Calculated properties

the RPA on a second structure type (on r2SCAN's orbitals) predicts that YN (P63/mmc) has a relative energy of the rocksalt phase in the random-phase approximation of -132 meV atom⁻¹.
the RPA on a second structure type (on r2SCAN's orbitals) predicts that B4 MgSe (type: rock salt) has a relative energy of the rocksalt phase in the random-phase approximation of -7 meV atom⁻¹.